1. Al–O bond cleavage in Al(OH)2(H2O)-OAl(OH)2(H2O) (a cluster model of Al2O3) by HCl in aqueous solution, reactants plus 3 explicit H2O, preformed etchant complex conc. 1 M, incoming group attaches to the metal first: DLPNO-CCSD(T)/CBS//B3LYP-D4 plus ωB97M-V/SMD solvation (remark: this method missed its lab check; includes the metal's uptake of water; the metal may hold too few waters; forms with a further bridge, which can be much lower, were left out) G_rel of the Al–Cl bond-forming, H-transfer transition state TS1 (25 °C, zero at separated reactants) -28.7 kJ/mol, G(intermediate) − G(separated reactants) at 25 °C (bond intact, new non-aqua ligand on the metal) -44.7 kJ/mol, Gibbs free energy of the product complex relative to the separated reactants at 25 °C -25.5 kJ/mol
2. Hf-O cleavage by aqueous acetic acid in a Hf(OH)3-OHf(OH)3 cluster representing HfO2, 3 additional explicit water molecules, 1 M etchant, pathway in which the metal first binds the incoming group: r2SCAN-D4/SMD//B3LYP-D4 (remark: this method missed its lab check; includes the metal's uptake of water; the metal may hold too few waters; forms with a further bridge, which can be much lower, were left out) ΔG‡(TS1) vs. separated reactants (Hf–O formation, 25 °C) -81.1 kJ/mol
3. breaking of the Ge-O bond in a cluster model of GeO2, Ge(OGeH3)2(OH)-OGeH3, by aqueous H2O2 along a pathway that preserves the latter's O-O bond, explicit solvation by 3 further H2O, 1 mol dm⁻³ etchant, by an associative mechanism: ωB97M-V/SMD//B3LYP-D4 (remark: this method missed its lab check; in ωB97M-V/SMD it lies below a neighboring minimum, so is no barrier from that side) first transition-state Gibbs energy referenced to infinitely separated reactants (germanium–oxygen bond formation and 2 hydrogen transfers, 25 °C) 66.7 kJ/mol, Gibbs free energy of the second transition state (H transfer) relative to the separated reactants at 25 °C 63.3 kJ/mol
4. F⁻-induced Si–O bond scission in the SiO2 model cluster Si(OSiH3)F2-OSiH3 in water, explicit solvation by 6 further H2O, 1 mol dm⁻³ etchant, by an associative mechanism: ωB97M-V/SMD//B3LYP-D4 (remark: this method missed its lab check; in ωB97M-V/SMD it lies below a neighboring minimum, so is no barrier from that side) ΔG‡(TS1) vs. separated reactants (Si–F formation, 25 °C) 9.3 kJ/mol
5. F⁻-induced Sn–O bond scission in the SnO2 model cluster Sn(OH)3-OSn(OH)3 in water, 6 additional explicit water molecules, 1 M etchant, pathway in which the metal first binds the incoming group: LC-ωPBE-D3(BJ)/SMD//B3LYP-D4 (remark: this method missed its lab check; includes the metal's uptake of water; the metal may hold too few waters; forms with a further bridge, which can be much lower, were left out) ΔG‡(TS1) vs. separated reactants (Sn–F formation, 25 °C) -78.6 kJ/mol, G(intermediate) − G(separated reactants) at 25 °C (bond intact, new non-aqua ligand on the metal) -134.4 kJ/mol, Gibbs free energy of the product complex relative to the separated reactants at 25 °C -126.5 kJ/mol
6. H3PO4-induced splitting of the Si–N bond in a water-solvated silicon nitride cluster (SiF3-NHSiH3), no extra explicit H2O, [etchant] = 1 M, associative mechanism: LC-ωPBE-D3(BJ)/SMD//B3LYP-D4 (remark: this method missed its lab check; no saddle was found, so a constrained structure stands in for it) ΔG‡(TS1) vs. separated reactants (Si–O formation, 25 °C) 30.2 kJ/mol
7. reaction in which aqueous H2O2 retains its O–O bond while splitting the Ti–N bond of a Ti(OH)3-NH2 cluster mimicking an oxidized titanium nitride surface, 3 additional explicit water molecules, 1 M etchant, pathway in which the metal first binds the incoming group: PBE0-D3(BJ)/SMD//B3LYP-D4 (remark: this method missed its lab check; no saddle was found, so a constrained structure stands in for it; includes the metal's uptake of water; the metal may hold too few waters) ΔG‡(TS1) vs. separated reactants (Ti–O formation, 25 °C) 0.3 kJ/mol
8. Si–Ge bond cleavage in SiF3-Ge(SiH3)3 (a cluster model of SiGe) by HF in aqueous solution, explicit solvation by 3 further H2O, 1 mol dm⁻³ etchant, by an associative mechanism: ωB97M-V/C-PCM//B3LYP-D4 (remark: this method missed its lab check; in ωB97M-V/SMD it lies below a neighboring minimum, so is no barrier from that side) G_rel of the Si–F bond-forming, H-transfer transition state TS1 (25 °C, zero at separated reactants) 35.7 kJ/mol, free energy of the third transition state (Si–O bond forming, hydrogen transfer) with respect to the isolated reactants at 25 °C 67.6 kJ/mol
9. Ge-H bond scission in GeH3-H by OH⁻ with N(CH3)4⁺ in water, associative reaction path, 1 M etchant as a preformed complex, 3 added explicit waters: ωB97M-V/SMD//B3LYP-D4 (remark: this method missed its lab check; the vibrations don't confirm a saddle) ΔG‡(TS1) vs. separated reactants (Ge–O formation, 25 °C) 100.4 kJ/mol
10. the aqueous cleavage of the Si-C bond of SiF3-CH=CH2 (a cluster model of a low-k film, as made or after a plasma) by acid hydrolysis with H3O⁺, 3 further explicit waters, etchant at 1 mol/L, associative path: DLPNO-CCSD(T)/CBS//B3LYP-D4 plus ωB97M-V/SMD solvation (remark: this method missed its lab check; no saddle was found, so a constrained structure stands in for it; in ωB97M-V/SMD it lies below a neighboring minimum, so is no barrier from that side; probably too high, as the hydronium must stay beside the bond) ΔG‡(TS1) vs. separated reactants (Si–O formation, 25 °C) 56.2 kJ/mol
11. cleavage of the Si–Sb bond between SiF3 and SbH2 by OH⁻ (aq), cluster model of antimony-doped Si, explicit solvation by 3 further H2O, 1 mol dm⁻³ etchant, by an associative mechanism: DLPNO-CCSD(T)/CBS//B3LYP-D4 plus ωB97M-V/SMD solvation (remark: this method missed its lab check; no saddle was found, so a constrained structure stands in for it) G_rel of the Si–O bond-forming, H-transfer transition state TS1 (25 °C, zero at separated reactants) 38.3 kJ/mol
12. F⁻-induced Si–O bond scission in the SiO2 model cluster SiF3-OSi(OH)3 in water, explicit solvation by 2 further H2O, 1 mol dm⁻³ etchant, by an associative mechanism: r2SCAN-D4/SMD//B3LYP-D4 (remark: this method missed its lab check; no saddle was found, so a constrained structure stands in for it) ΔG‡(TS1) vs. separated reactants (Si–F formation, 25 °C) -6.6 kJ/mol
13. the aqueous cleavage of the Si-H bond of SiH(SiH3)(OH)-H (a cluster model of silicon) by water, 3 further explicit waters, in pure water, associative path: r2SCAN-D4/SMD//B3LYP-D4 (remark: this method missed its lab check; in ωB97M-V/SMD it lies below a neighboring minimum, so is no barrier from that side) first transition-state Gibbs energy referenced to infinitely separated reactants (silicon–oxygen bond formation and 2 hydrogen transfers, 25 °C) 72.7 kJ/mol
14. the aqueous oxidation of the Si-H bond of SiH2(NH2)-H (a cluster model of hydrogen-rich nitride or polysilazane) by HO2⁻, 3 further explicit waters, etchant at 1 mol/L, multistep oxidation: DLPNO-CCSD(T)/CBS//B3LYP-D4 plus ωB97M-V/SMD solvation (remark: this method missed its lab check; no saddle was found, so a constrained structure stands in for it) ΔG‡(TS1) vs. separated reactants (Si–O formation, 25 °C) 28.4 kJ/mol
15. the aqueous cleavage of the Si-Ge bond of SiF3-Ge(SiH3)3 (a cluster model of SiGe) by HF2⁻, 3 further explicit waters, etchant at 1 mol/L, associative path: r2SCAN-D4/SMD//B3LYP-D4 (remark: this method missed its lab check; the vibrations don't confirm a saddle) ΔG‡(TS1) vs. separated reactants (Si–F formation, 25 °C) 20.3 kJ/mol
16. Ga–As bond oxidation in Ga(OH)2(H2O)-AsH2 (GaAs cluster model) by aqueous H2O2, reactants plus 3 explicit H2O, etchant conc. 1 M, multistep oxidative route: DLPNO-CCSD(T)/CBS//B3LYP-D4 plus ωB97M-V/SMD solvation (remark: this method missed its lab check; includes the metal's uptake of water; the metal may hold too few waters) Gibbs energy of the first transition state relative to the separated reactants (Ga-O forms, Ga-O breaks and 3 H transfers, 25 °C) 57.0 kJ/mol, G(intermediate) − G(separated reactants) at 25 °C (bond intact, new non-aqua ligand on the metal) 10.4 kJ/mol, Gibbs energy of the second transition state relative to the separated reactants (Ga-O forms, As-O forms, Ga-As breaks and O-O breaks, 25 °C) 107.8 kJ/mol
17. Si–O bond-breaking reaction between HF and Si(OH)F2-OH with participation of H3O⁺ under aqueous conditions, associative reaction path, 1 M etchant as a preformed complex, 3 added explicit waters: LC-ωPBE-D3(BJ)/SMD//B3LYP-D4 (remark: this method missed its lab check) G_rel of the Si–F bond-forming, H-transfer transition state TS1 (25 °C, zero at separated reactants) 50.3 kJ/mol, G(first intermediate, adduct) − G(separated reactants) at 25 °C 25.7 kJ/mol